Calculated properties

When the point defect Re_In in cubic ordered In0.25Al0.75As [P-43m] (an ordered alloy) is calculated with r2SCAN (remark: the spin is unsure), the local moment on the Re atom (charge -1, in its PAW sphere) is 0.50 μB.